Simulation summary

Formula  Symmetry  System  Functional  Remark  Result
Nb2TiMoC4  I-4m2  -  r2SCAN+D3(BJ)-ATM  -  E_f -0.62 eV per atom
CN₂Nb₃  No. 36  neutral N_C, 24-atom cell, from the pure elements  vdW-DF3-opt1  doubtful: it includes the strain energy of another functional's geometry  energy of formation -1.63 eV
Al₃Hf₃Pd₂Rh  -  (101̄0) surface slab, about 12 Å thick (on the ordered crystal's own axes), with Ag for the outermost Pd  DFT-PBEsol  -  D(E) averaged from about 0.2 eV below to about 0.2 eV above E_F 0.739 states/eV per atom
AgGe₂In₃Y₃  No. 157  -  HSEsol  -  D(E) averaged from about 0.4 eV below to about 0.4 eV above E_F 0.369 states/eV per atom
Hf₂S₅SeSn  -  Zr_Hf (next to 6 S) in a sheet, 1 in 6  DFT-r2SCAN  -  valence band maximum below the vacuum level 6.61 eV
Si₆Sn  No. 12  neutral V_Si (site 6 of 6), 42-atom cell  DFT-PBEsol  -  theoretical electronic gap between occupied and empty levels 0.000 eV
Ag₂Al₂Co  No. 107  -  DFT-r2SCAN  -  magnetic moment 0.21 μB/atom
AgGa₄Ge₃Sr₂  No. 21  In_Ga (site 2 of 3), 1 in 12  optB88-vdW  -  D(E) averaged from about 0.4 eV below to about 0.4 eV above E_F 0.327 states/eV per atom
Si₃Sn  No. 6  Pb_Sn (site 3 of 3), 1 in 6  DFT-r2SCAN  -  unit-cell edge length a 7.064 Å; length of lattice vector b 3.993 Å; unit-cell parameter c 9.954 Å; ⟨d⟩ from the doped site to its 4 NNs 2.675 Å; change in average atomic volume 0.423 %
Hf2N2Se  Immm  (100) surface, 7.1 Å film  DFT (LDA)  -  theoretical E_g^dir 1.478 eV
GaRu₅Ti₄  No. 123  -  DFT-PBEsol  -  second-order elastic constant C33 426.8 GPa; second-order elastic constant C44 89.76 GPa; Poisson's ratio from the Hill-averaged bulk and shear moduli 0.292; polycrystalline longitudinal sound velocity 6.478 km s⁻¹; S-wave velocity of the polycrystalline material 3.513 km s⁻¹; Debye temperature from elastic wave velocities 484.4 K
Rh₅V₃  No. 38  neutral antisite vanadium on the Rh sublattice (site 3 of 3), 32-atom cell, Rh-rich  DFT-HSE06  doubtful: it includes the strain energy of another functional's geometry  energy of formation 2.09 eV